{"formula": "vacancy-ordered double perovskite TiRb2Cl6", "sg": "No. 225", "xc": "DFT (r2SCAN)", "wavenumber of the lowest-lying optical phonon at the Brillouin zone centre (negative if imaginary) [cm-1]": 42.22}
{"formula": "BaSrTa2O6", "sg": "Amm2", "xc": "SevenNet-0 (machine-learned potential)", "G_VRH [GPa]": 52.62, "E_VRH [GPa]": 138.6}